Computed values

Crystal & Space group & System & Theory & Solution energy of Se on the N site [eV] & ΔH_sol(Se on N site) at saturation [eV] & Volume change per Se atom substituting for N [Å3] \\
\hline
Ti₂PtN & Cmcm, No. 63 & dilute-limit Se incorporation & r²SCAN & 1.61 & 3.29 & 16.2 \\
ScHf₅N₆ & C2/m, No. 12 & dilute-limit Se incorporation & GGA-PBEsol & 1.42 & 3.89 & 14.9 \\
ε-tantalum mononitride & P6̄2m, No. 189 & dilute-limit Se incorporation & r²SCAN & 4.22 & 5.44 & 15.3 \\
HfTi3N4 & Cmmm & dilute Se solute & r²SCAN & 1.72 & 3.59 & 15.3 \\